According to HSEsol, the (110) RuRhAl₂ surface [Fm3̄m] (slab thickness = 4.2 Å) has a calculated energy band gap of 0.00 eV.
According to HSE, Au3Cu2 [Immm] has a calculated energy band gap of 0.00 eV.
According to DD-r2SCANH, BeZnTe2 [Pmc21] has a calculated energy band gap of 2.63 eV.
At the HSEsol+SOC level, SrPtAl₆ [P4/mmm] shows a calculated energy band gap of 0.00 eV.
According to HSEsol, a film, in (001) orientation, of Sc₆Ag₅Sn (~7 Å slab cut parallel to {110} of the cubic parent structure, with Mg occupying the outermost Ag sites) has a calculated energy band gap of 0.00 eV.
At the GGA-PBEsol level, the (100) BaCa₃Pd surface [I4mm] (slab thickness = 5.7 Å) (remark: doubtful: the gap is so narrow that the bands may be crossed or inverted) shows a calculated energy band gap of 0.03 eV.
At the r²SCAN level, the (10-10) surface of NbPdSi [P-62m] (14.8 Å film) shows a calculated energy band gap of 0.00 eV.
According to HSE, Ag₂Al [Cm] has a calculated energy band gap of 0.00 eV.